## SmZn3P3 (P63/mmc)
DD-r2SCANH results
remark: 4f levels left out
calculated band gap: 0.60 eV

## Ag2CdSiS4 (I-4)
r2SCAN+rVV10 results
net moment: 0.00 μB/atom

## KLi16Tl15Zn16S32 (P1)
r²SCAN results
energy of formation: -0.96 eV/atom

## HgCdPCl (Pmma)
r2SCAN+rVV10 results
bulk modulus: 32 GPa

## VW2O6 (P42/mnm)
r²SCAN results
shear modulus: 128 GPa
Young's modulus: 332 GPa

## SmBi3O6 (R-3)
r²SCAN results
density: 8.13 g/cm³
energy above competing phases: 85 meV/atom

## VCo2Ni (R-3m), (0001) face
r²SCAN results
remark: on the VNi3 side of (0001), S nearest to V, H to Ni
barrier to splitting adsorbed H2S in r2SCAN: 0.11 eV
transition-state energy for splitting H2S in r2SCAN: -0.514 eV

## Cs24Pr7CrO24 (Cm)
GGA-PBEsol results
density: 5.04 g/cm³
energy above competing phases: 92 meV/atom